{"compound": "GaNi7O12(10-14) surface", "space_group": "R3", "method": "DFT-r2SCAN", "E_surf [J m-2]": 1.21}